Computed values

Calculations on TaSnSe2 [P63/mmc] with HSE06 yield a compression modulus of 68 GPa.
Calculations on TiFe4Ir [F-43m] (FM configuration) with LDA (VWN) yield a N(E) within ~0.2 eV of EF of 1.330 states/eV per atom, a spin polarization near the Fermi level of -1.15 % and a max. atomic spin moment ms of 1.504 Bohr magnetons.
With SCAN, we obtain for Li2GeCl4 [I4/mmm] an electron effective mass of 0.23 mₑ.
With LDA, we obtain for NaAuS2 [Cmcm] (remark: doubtful: it includes the strain energy of another functional's geometry) a ΔEf of -0.48 eV atom⁻¹.
With PBEsol, we obtain for Mo5Ni2 [C2/m] (pressurized to 6 GPa) an atomic volume of 13.7 Å³ per atom.
With PBEsol, we obtain for BaScAuTe3 [Cmcm] (under biaxial strain of -1.6% in the (001) plane) an energy difference ΔE with respect to the unstrained lattice of 4.834 meV per atom and an average in-plane stress (tensile positive) of -1.723 GPa.
With PBEsol, we obtain for MgSc2Ge2 [P4/mbm] (+2.25% shear deformation between [001] and [110]) a N(E) within ~0.2 eV of EF of 0.348 states/eV per atom, an energy difference ΔE with respect to the unstrained lattice of 2.450 meV per atom and a shear stress τ of 1.849 GPa.
With PET-OMat-S (machine-learned potential), we obtain for L12 TiCo3 [Pm-3m] (+1.5% uniaxial strain along [111], other dimensions held) an energy difference ΔE with respect to the unstrained lattice of 2.698 meV per atom and an applied uniaxial stress (σ > 0 for tension) of 5.003 GPa.
Calculations on Li2TlAsS4 [I-42m] (under biaxial strain of +0.5% in the (100) plane) with SCAN (remark: doubtful) yield a harmonic average of the effective mass of holes over crystal directions of 0.554 mₑ.
With r2SCAN+D3(BJ), we obtain for Mo2S2SeTe [P3m1] (-2% biaxial strain in the (0001) plane) a lowest zone-center optical phonon frequency (negative if imaginary) of 29.70 cm^-1.
Calculations on MgZn3Se4 [Cm] with PBEsol yield an atomic volume of 23.3 Å³ per atom.
With PBEsol+DMFT, we obtain for CoPt5Zn4 [P4/mmm] a calculated band gap Eg of 0.00 eV.
Calculations on HfTi3CrC5 [R3m] (biaxially strained by -2.25% in the (0001) plane, cell otherwise fixed) with SCAN+rVV10 yield a N(E) within ~0.2 eV of EF of 0.253 states/eV per atom, an energy difference ΔE with respect to the unstrained lattice of 22.84 meV per atom and an average in-plane stress (tensile positive) of -16.52 GPa.
Calculations on Sc2CoGa [P4/mmm] with PBEsol yield a polycrystalline P-wave velocity of 5.515 km/s, a speed of sound (shear waves, polycrystal) of 3.003 km/s and an elastic Debye temperature θD of 391.9 K.
With r²SCAN, we obtain for Ba3EuTi4O10 [I4/mmm] a compression modulus of 133 GPa.
With MACE-MPA-0+D3(BJ) (machine-learned potential), we obtain for LiSbO2 [P4/nmm] an atomic volume of 13.0 Å³ per atom.